With PET-OMat-S (machine-learned potential), we obtain for WMoN2 in P-3m1 (+1.6% biaxial strain in the (0001) plane) an energy relative to the unstrained cell of 10.36 meV/atom and a mean in-plane stress, positive in tension of 9.869 GPa.
With PET-OMat-S (machine-learned potential), we obtain for hexagonal Pd₆AlBBi in P6̄ (uniaxial strain ε = -1.2% along [0001]) an energy relative to the unstrained cell of 0.487 meV/atom and a uniaxial stress, positive in tension of -0.868 GPa.
Calculations on Ba2TiTaO6 in P4/mmm (+1.2% biaxial strain in the (100) plane) with MACE-MPA-0 (machine-learned potential) yield an energy relative to the unstrained cell of 3.246 meV/atom and a mean in-plane stress, positive in tension of 3.077 GPa.
Calculations on InGa2Bi3 in P3m1 (-1.6% biaxial strain in the (0001) plane) with SevenNet-l3i5 (machine-learned potential) yield an energy relative to the unstrained cell of 3.324 meV/atom and a mean in-plane stress, positive in tension of -0.920 GPa.